Calculated properties

GGA-PBE run on LaScNb₂O₈ [I4̄, tetragonal] (remark: doubtful) finished: hole mass (harmonic mean over directions) = 1.808 m_e